* the reaction SiN* → N* + Si* on Al-terminated Al3Ti(110): rev-vdW-DF2 N-Si distance in the transition state (breaking bond) 2.47 Å, magnitude of the transition state's imaginary frequency (rigid slab) 132 cm-1, net Bader charge on the adsorbate in the transition state -2.93 e, zero-point correction to the forward barrier -0.02 eV